First-principles data

At the PBEsol level, an N vacancy in an O-enriched stack of amorphous HfO₂ between TiN(111) electrodes, 5.2 extra O per nm² (depth in electrode 3.6 Å (from interface 1), coordination 6 Ti, sheet density 8.6×10¹³ cm⁻²) (remark: one site in one model; not checked against measurements) shows a formation energy with EF at the electrode Fermi level, relative to N₂ molecules of 2.80 eV.